formula & symmetry & method & remark & energy of formation [eV/atom] \\
\hline
Ba2Ga4Te5Se3 & Pm & BEEF-vdW & - & -0.92 \\
Nb$_{2}$Zr$_{2}$CN & P2/m & SevenNet-0 (machine-learned potential) & - & -0.88 \\
intermetallic Sr$_{2}$La$_{4}$Pd$_{3}$Pt$_{3}$ & I4/mmm & r2SCAN meta-GGA & - & -0.92 \\
RhBiSe & P213 & r2SCAN+SOC & - & -0.44 \\
Ti3VMo2Ru2N4 & C2 & optPBE-vdW & - & -0.72 \\
intermetallic CoPt$_{2}$Cu & P4/mmm & HSE06 hybrid DFT & - & -0.38 \\
rubidium gold carbide RbAuC$_{2}$ & P4$_{2}$/mmc & MS2 & - & 0.33 \\
scandium gallium aluminum nitride ScGa$_{2}$AlN$_{4}$ & Pmm2 & SevenNet-l3i5 (machine-learned potential) & - & -0.98 \\
Hf2AgCu & P4mm & LAK & - & -0.04 \\
TiMg$_{2}$GeO$_{6}$ & C2/m & WC & - & -2.54 \\
LiHfRhPb & F-43m & DFT (PBEsol) & - & -0.51 \\
Hg$_{2}$Cd$_{2}$SeS$_{3}$ & C2 & MACE-MPA-0+D3(BJ) (machine-learned potential) & - & -0.43 \\
In2Al2As3Sb & Cm & AM05 & doubtful: it includes the strain energy of another functional's geometry & -0.23 \\
intermetallic LaCuGa$_{2}$Al & I$\bar{4}$m2 & DFT-LDA & - & -0.55 \\
Lu$_{2}$TeSeH$_{2}$ & P$\bar{6}$m2 & r2SCAN meta-GGA & - & -1.37 \\
Zr$_{4}$Hf$_{2}$B$_{3}$C & C2 & HSE06 hybrid DFT & - & -0.55 \\